Computed values

formula; space group; case; method; remark; result
Ni15Zn4Sn; P4/mmm, tetragonal; -; r²SCAN + SOC; -; "magnetic anisotropy constant K 0.30 MJ/m³; magneto-crystalline anisotropy energy E_MCA 0.030 meV per magnetic atom; anisotropy field 2.3 T; magnetic hardness parameter 1.87; theoretical maximum energy product 21 kJ/m³"
FeAs4; C2221, orthorhombic; -; r²SCAN; -; polaron mass for electrons 1.0 m_e
Sr2RhAuAl4; Amm2, orthorhombic; -; r²SCAN; -; "principal EFG component Vzz at the Au site 19.4 ×10²¹ V/m²; electric field gradient asymmetry η at the gold nucleus 0.50; abs(CQ) for Au 257 MHz; highest nuclear quadrupole resonance frequency of gold 134 MHz"
LiPuOTe; P4/nmm, tetragonal; -; r²SCAN; -; formation energy relative to the convex hull 31 meV atom⁻¹
Ca6Pt5Ag; Cmmm, orthorhombic; -; r²SCAN; -; electric field gradient asymmetry η at the silver nucleus 0.02
half-Heusler TiPtSn; -; valence-band holes; HSE06 + SOC; -; "thermoelectric power at 300 K and a carrier density of 1e+18 cm⁻³ 617 μV/K; thermoelectric power at 300 K and a carrier density of 1e+19 cm⁻³ 419 μV/K; thermoelectric power at 300 K and a carrier density of 1e+20 cm⁻³ 228 μV/K; thermoelectric power at 300 K and a carrier density of 1e+21 cm⁻³ 78 μV/K"
CoPt5; Cmmm, orthorhombic; -; r²SCAN; -; "unscreened plasma energy of the conduction electrons 5.73 eV; lowest unscreened intraband plasma energy over electric-field directions 5.05 eV; Q_LSP (−ε′/ε″) at 633 nm 0.64; solar absorptance of an opaque sample 26 %; T_vis of a 10 nm film 15 %; energy width ΔE of the hyperbolic window 0.00 eV"
Ba6IrTe2I3; C2/m; -; r²SCAN+rVV10; -; "formation energy relative to the convex hull 4 meV atom⁻¹; E_coh 4.10 eV atom⁻¹; total density of states (TDOS) at EF 0.43 per eV per atom; Sommerfeld constant without mass enhancement 12.2 mJ/(mol K²); crystallographic density Dx 5.43 g/cm³; ΔHf (incl. SOC) -1.562 eV atom⁻¹"
Ba2CuAuN; P4/mmm; 197Au Mössbauer spectrum; r²SCAN+rVV10; -; "ΔEQ(Au) -0.75 mm/s; principal EFG component Vzz at the Au site -7.08 ×10²¹ V/m²; electric field gradient asymmetry η at the gold nucleus 0.00"
Ca2Au2Hg3; Cmmm, orthorhombic; Au-197 Moessbauer spectrometry; r²SCAN; -; "ΔEQ(Au) 2.87 mm/s; principal EFG component Vzz at the Au site 26.4 ×10²¹ V/m²; electric field gradient asymmetry η at the gold nucleus 0.36"
CuPN2; I-42d; -; GW (G₀W₀@r²SCAN); -; "calculated smallest direct gap 3.54 eV; calculated Eg^SOC 3.25 eV; calculated spin-orbit-corrected direct band-gap energy 3.50 eV"
Mg8CuAu2; C2/m, monoclinic; -; r²SCAN; -; "abs(CQ) for Au 107 MHz; highest nuclear quadrupole resonance frequency of gold 59.5 MHz"
LaCo2Ga2; P4/nmm; -; r²SCAN + SOC; -; "orbital moment μL of La for spins parallel to the c axis -0.006 μB; La orbital moment for magnetization along the a axis -0.006 μB"
CaWO4; I41/a; Nb on W's site, in the growth that favours it most; r²SCAN with HSE06 band edges; further charges may be stable; "E_f(q = 0, EF = E_VBM) 1.68 eV; E_f(q = -1, EF = E_VBM) 3.16 eV"
ordered W0.25Mo0.75S2; P-6m2, hexagonal; -; r²SCAN+rVV10 and r²SCAN; -; "Fröhlich electron-phonon coupling parameter for holes 0.009; binding energy of the hole polaron 0.43 meV; polaron-renormalized hole effective mass 0.89 m_e"
Ca9In4; I4/m, tetragonal; -; r²SCAN; -; universal anisotropy index A^U 2.8
dicopper hydroxide phosphate (Cu2(PO4)(OH)); P21/c, monoclinic; at 300 K; r²SCAN; -; "median free path ℓ of the phonons that carry heat 3.3 nm; thermal-conductivity-weighted median phonon lifetime 1.6 ps"
Pt2B; Fddd, orthorhombic; -; r²SCAN; -; "principal EFG component Vzz at the Pt site 5.10 ×10²¹ V/m²; electric field gradient asymmetry η at the platinum nucleus 0.95"
Ti2V2O7; P1, triclinic; -; r²SCAN + SOC; -; "magnetic anisotropy constant K 0.015 MJ/m³; magneto-crystalline anisotropy energy E_MCA 0.0062 meV per magnetic atom"
monolayer TiS3 on IrTe2; -; -; r²SCAN+rVV10 with HSE06 band edges; this method failed a lab check: a barrier's change between two contacts, against spectra; "φBn 0.463 eV; φBp 0.652 eV"
PrCu3Fe4O12; Im-3, cubic; at 600 K; r²SCAN+U; -; "lattice component of thermal conductivity (κl) 5.7 W m⁻¹ K⁻¹; lattice thermal conductivity including grain-boundary scattering (100 nm grains) 3.9 W m⁻¹ K⁻¹; lattice thermal diffusivity αL 1.5 mm²/s; percentage of κ_lat carried by phonon coherences 12"
CaCuCrTe3; P21/m; -; r²SCAN+rVV10; -; antiferromagnetic transition temperature 83 K
Ba2Bi2O5; P21/c, monoclinic; chlorine incorporated on the oxygen sublattice, site 2a at 0 0 0, in the growth that favours it most; r²SCAN with HSE06 band edges; -; E_f(q = +1, EF = E_VBM) -0.38 eV
ScIrIn5; P4/mmm, tetragonal; Ir-193 Moessbauer spectrometry; r²SCAN; -; "ΔEQ(Ir) 0.91 mm/s; principal EFG component Vzz at the Ir site 5.88 ×10²¹ V/m²; electric field gradient asymmetry η at the iridium nucleus 0.00"